Simulation summary

r²SCAN predicts that interstitial O near the interface of Al2O3 on 4H-SiC(0001) (4.6 Å into the amorphous Al2O3 from interface 2, the C face, (000-1), of 4H-SiC against Al2O3, bonded to 3 Al at charge -2, Fermi level at the VBM of 4H-SiC, against O2 molecules) (remark: one site in one model; not checked against measurements) has a formation energy, charge state -2 of -0.89 eV.
binary-encounter-Bethe (BEB) theory on G0W0 levels//ωB97X-D3(BJ) predicts that gaseous PCl2 (name: phosphorus dichloride) (remark: this method missed its lab check) has a maximum of the total ionization cross section σ_ion(E) for electron collisions of 10.4 Å².
r²SCAN gives an extra Ge atom in amorphous Zr2Al2O7 (charge +4, Fermi level at mid-gap, mean over cells' lowest sites) (remark: not checked against measurements; a learned potential made the glass) an insertion energy relative to bulk Ge of 1.40 eV and a solution energy relative to a free Ge atom of -2.48 eV.
r²SCAN gives an O atom (bonded to 2 In and 2 Zn; 2.91 Å from the defect) at an O vacancy holding one H (charge -1; as H on metal; the missing O was bonded to 1 In and 2 Zn; nearest metals Zn at 1.8 Å, Zn at 2.0 Å, In at 2.1 Å, In at 3.3 Å and Ga at 3.4 Å) in amorphous In-Ga-Zn oxide (In:Ga:Zn = 3:1:2) (remark: such values missed their lab check; a learned potential made the glass; it may ionize in a larger cell; metals trap two of the electrons, and in HSE06 such forms are almost never as stable as charge +1) a ¹⁷O quadrupolar coupling constant C_Q of 2.69 MHz and an EFG asymmetry parameter η of 0.51.
optB88-vdW//rev-vdW-DF2 gives Al(CH3)Cl* → AlCl* + CH3* on Al-terminated Ni2Al3(10-11) (remark: the same calculation in rev-vdW-DF2 missed its lab check; the barrier may be too low, as DFT didn't follow the whole path) an activation energy from the adsorbed reactant of 0.45 eV.
rev-vdW-DF2 predicts that Ag_4/m-HfO2(-111) with 2.3 terminal OH/nm² and 2.3 bridging OH/nm² (unreacted with the surface) (remark: the same calculation in r2SCAN+rVV10 missed its lab check) has a flat-lying to heaped or upright conversion energy of 0.22 eV.
r²SCAN predicts that K_i in amorphous Ta50N32O18 (relaxed from the largest voids, mean over sites) (remark: not checked against measurements; a learned potential made the glass; the glass settled further at some sites) has an insertion energy relative to bulk K of -0.17 eV.
LDA predicts that AlN in the flat-layer P6_3/mmc-type hexagonal structure (planarity imposed), with Ca on 4.17% and Ge on 4.17% of cation sites (stress-free, one quasi-random Al44Ca2Ge2N48 cell) (remark: not checked against measurements) has a unit-cell edge length a of 3.304 angstrom and a c-axis length of 4.150 angstrom.
ωB97X-D3(BJ) predicts that the post-reaction complex of the gas-phase protolysis IrF6 + CH3CH2OH → Ir(CH3CH2O)F5 + HF (quartet) has a separation of the hydrogen and fluorine atoms between which the reaction forms a bond of 0.94 angstrom and a H-F Mayer bond order (bond formed by the reaction) of 0.92.
PBEsol ΔSCF on HSE06 geometries gives an O atom (bonded to 1 Al at 1.75 Å and 1 Zr at 1.94 Å with an angle of 177°; 1.5 Å from the defect's centre; 0.4 Å into the amorphous Al2O3 from the interface) at an O vacancy (charge +2; 0.5 Å into the amorphous Al2O3 from the interface) in a stack of ZrO2 on Al2O3 (both amorphous) (remark: atoms' shifts narrowly missed their lab check; one small model of the interface; includes a wider rearrangement of the stack; includes this model's interface dipole) a total minus initial-state O 1s BE shift, both measured from the mean line inside the amorphous ZrO2 with the defect absent of 0.32 eV.
RPBE-D3//r²SCAN+rVV10 predicts that atomic N adsorbed on hydroxylated α-Al2O3(0001), with 5.1 terminal OH and 5.1 bridging OH per nm² (coverage 0.73 per nm²) (remark: not checked against measurements; at best metastable, as a reacted form is lower in r2SCAN+rVV10) has a binding energy to the surface (negative if bound) of -0.11 eV and an adsorption energy using one-half the total energy of free N2 as the zero of 4.95 eV.
r²SCAN with HSE06 band edges predicts that a silver interstitial defect in rhombohedral yttrium oxide fluoride (remark: a lower state may be missing; less sure for a partly filled d or f shell; an unsure finite-size correction; the carriers may be the host's own; a charge may not be stable; the host's gap may be too narrow) has a (3+/2+) triple donor level above the valence band of 0.70 eV and a (3+/2+) triple donor level below the conduction band of 5.94 eV.
optB86b-vdW on r²SCAN geometries gives vanadium substituting for silicon in orthorhombic rhodium monosilicide (RhSi) (#62) (remark: not checked against measurements) a solution energy of V relative to bulk V and bulk Si of 2.08 eV.
r²SCAN predicts that Ga_Al at the Σ7 (321)[-111] STGB in fcc Al (one Ga atom per 0.30 nm² of boundary, pulled along its normal at 0 K with the lateral lattice held, 52-site bicrystal 4.9 Å across at its narrowest with boundaries 14 Å apart) (remark: not checked against measurements; the boundary with Ga rearranged before its highest stress; too small to tell from the scatter between runs) has a relative change in ideal tensile strength, (σ_max − σ_max(clean GB))/σ_max(clean GB) of -3.6 %.
r²SCAN+rVV10 with HSE06 band edges predicts that barium substituting for aluminum in cubic ordered AlSb0.75As0.25 (#215) (an ordered alloy) (remark: not converged with the cell's size; spin-orbit coupling matters here, and is left out; this method missed its lab check) has a (+/0) donor level above the valence band of 0.17 eV and a (+/0) donor level below the conduction band of 1.25 eV.
r²SCAN+rVV10//rev-vdW-DF2 predicts that the reaction Co(acac)2* → Co(CH3C(O)CHC(CH2)O)(acac)* + H* on Co/Si-terminated CoSi(100) precovered with 5.1 CH3 per nm² (1.56 nm² cell, acac: acetylacetonate) (remark: the same calculation in rev-vdW-DF2 missed its lab check on clean surfaces' barriers; the energy of spin polarization is rev-vdW-DF2's; the slab's lower magnetic state isn't used; may be off by tenths of an eV, from the treatment of spin; may be bound too weakly, as this method favours another spin; it binds differently on the clean surface) has a ΔΔE_TS (covered − clean, each vs. gas phase) of 2.91 eV.
rev-vdW-DF2 gives Hf_Ti defect at a depth of 0.6 Å in Si/Ti-terminated C54-TiSi2(131) (axes a < b < c) (remark: this method missed its lab check on pure metals) a substitutional formation energy E_form (Hf supplied by solid hafnium, Ti removed to solid titanium) of 0.30 eV and a segregation energy ΔE_seg referenced to a like site 4.6 Å beneath the surface (negative values favour this site) of -0.04 eV.
PBEsol ΔSCF on HSE06 geometries gives a Si atom (bonded to 3 Si at 2.35 to 2.43 Å; 2.0 Å from the defect's centre; 6.6 Å into the Si0.75Ge0.25 from the interface) at a Ge vacancy (charge -1; spin moment 1 μB; 7.7 Å into the Si0.75Ge0.25 from the interface) in a stack of SiO2 on Si0.75Ge0.25(001) pseudomorphic to Si (remark: atoms' shifts narrowly missed their lab check; one small model of the interface; the alloy is an ordered stand-in; the frozen core made Si's shifts 12% too large in test molecules) an initial-state part of ΔEB(Si 2p) w.r.t. the mean EB of interior sites in Si0.75Ge0.25 with the defect absent of -0.30 eV and a contribution of final-state effects to the silicon 2p XPS peak shift from the mean position inside the Si0.75Ge0.25 without the defect of -0.26 eV.
r²SCAN+rVV10 predicts that the band of the Si-Si stretch of SiH2 bonded to two Si (mixed with the Si-Si stretch of SiH3 bonded to Si; one mode per cell) at the reacting site after the step Si2H6(g) → Si2H5* + H* (at an adatom and the nearest rest atom (bare Si and bare Si)) on clean, adatom-reconstructed silicon(111)-2×2 surface (1.5 nm² cell) (remark: the product may have lower forms) has an average length of the stretching bonds of 2.348 angstrom, a Cartesian spring constant between the bonded atoms along the internuclear axis of 8.4 eV/Å² and a band composition (share of the assigned motion) of 49 %.
r²SCAN+rVV10 gives a SnS-type SnSiSeTe monolayer with Si and Se on top and Sn and Te on the bottom (relaxed from a polar start) (remark: not checked against measurements; another form is lower than the polar one) an armchair lattice constant of 5.071 angstrom, a lattice parameter in the zigzag direction of 3.936 angstrom, a thickness between the outermost atomic planes of 2.78 angstrom, a polar cation displacement along the armchair direction of 0.675 angstrom and a V(top vacuum) − V(bottom vacuum) of -0.761 V.
rev-vdW-DF2 gives the band of the antisymmetric N-H stretch of NH2 bonded to Hf (one mode per cell) at the reacting site after the step O-HfI3* + NH3 → O-HfI2(NH2)* + HI (earlier: HfI4 binds at O-H and loses I as HI) on hydroxylated α-cristobalite SiO2(101) (single silanols, 4.9 OH/nm²) (1.6 nm² cell) (remark: not checked against measurements; the product may have lower forms) an out-of-plane IR intensity per cell of 6.9 km/mol.
HSE06 on r²SCAN geometries predicts that the nearest metal to an H on metal at an O vacancy holding one H (charge +1) in amorphous indium zinc oxide with an atomic In:Zn ratio of 1:5 (remark: such values missed their lab check; a learned potential made the glass; some sites include a lasting rearrangement of the glass) has a zinc-67 quadrupolar coupling magnitude C_Q averaged across 18 sites where the atom is zinc of 16.6 MHz, a smallest magnitude of C_Q = e²qQ/h for ⁶⁷Zn among 18 sites where the species is Zn of 7.6 MHz, an upper end of the range of ⁶⁷Zn C_Q magnitudes across 18 sites occupied by zinc of 27.1 MHz and a site-to-site variation in the absolute ⁶⁷Zn quadrupole coupling constant C_Q (1σ, 18 zinc sites) of 5.2 MHz.
GGA-PBEsol predicts that polar orthorhombic (Pca21) ZrO2 with Ga on 3.12% of the cation sites and V on 3.12% of the cation sites (stress-free, one quasi-random Zr30GaVO64 cell) (remark: not checked against measurements) has a unit-cell edge length a of 5.271 angstrom, a lattice parameter b of 5.038 angstrom and a c-axis length of 5.062 angstrom.
HSE06 predicts that the tin-calcium pair (Sn_Ga–Ca_Ga) in gallium mononitride (GaN) (in its lowest form at each charge) (remark: not checked against measurements) has a V_rel (q = +1, EF = VBM) of 17.6 Å3, a trace of the relaxation volume tensor for q = +1, EF at the CBM of 23.7 Å3, a strain derivative of the defect formation energy, dE_f/dε, for biaxial tension in the (001) plane, q = +1, EF at the VBM of -407 meV/%, a strain derivative of the defect formation energy for uniaxial stress along [100] (tensile strain positive), charge state +1, EF at the VBM, minimum over defect orientations of -140 meV/% and a formation energy change per unit tensile strain under [100] uniaxial stress, highest value over orientations, q = +1, EF at the valence band maximum of -136 meV/%.